DFT results

When an SnS-type monolayer of GeS (at -2% strain along the zigzag axis with the other axis held, relaxed from a polar start) is calculated with r²SCAN+rVV10 (remark: not checked against measurements), the in-plane lattice constant along armchair is 4.596 Å, the zigzag lattice constant is 3.464 Å, the thickness between the outermost atomic planes is 2.62 Å, the off-centre shift of the cations in the armchair direction is 0.679 Å, the in-plane 2D polarization is 568 pC/m and the metal-ion effective charge averaged over its polar off-centering is 4.2 e.

When monolayer SnSe (SnS type) (ε_xx = ε_yy = +1%, geometry optimized from a polar structure) is calculated with DFT (LDA) (remark: not checked against measurements), the in-plane lattice constant along armchair is 4.239 Å, the zigzag lattice constant is 4.240 Å, the thickness between the outermost atomic planes is 2.69 Å, the off-centre shift of the cations in the armchair direction is 0.115 Å, the in-plane 2D polarization is 114 pC/m and the metal-ion effective charge averaged over its polar off-centering is 5.5 e.

We ran DFT-r2SCAN on SnS-type monolayer SnS (ε_xx = ε_yy = +1%, geometry optimized from a polar structure) (remark: not checked against measurements) and found that its in-plane lattice constant along armchair is 4.530 Å, its zigzag lattice constant is 3.986 Å, its thickness between the outermost atomic planes is 2.92 Å, its off-centre shift of the cations in the armchair direction is 0.543 Å, its in-plane 2D polarization is 389 pC/m and its metal-ion effective charge averaged over its polar off-centering is 4.0 e.

When an SnS-type monolayer of SnTe (relaxed from a polar start) is calculated with DFT (LDA) (remark: not checked against measurements; it has no polar well), the in-plane lattice constant along armchair is 4.436 Å, the zigzag lattice constant is 4.436 Å, the thickness between the outermost atomic planes is 3.12 Å and the off-centre shift of the cations in the armchair direction is 0.001 Å.

We ran DFT-PBEsol on monolayer GeSe (SnS type) (ε_armchair = -2%, zigzag axis fixed, relaxed from a polar configuration) (remark: not checked against measurements) and found that its in-plane lattice constant along armchair is 3.989 Å, its zigzag lattice constant is 3.943 Å, its thickness between the outermost atomic planes is 2.67 Å, its off-centre shift of the cations in the armchair direction is 0.189 Å, its in-plane 2D polarization is 236 pC/m and its metal-ion effective charge averaged over its polar off-centering is 6.1 e.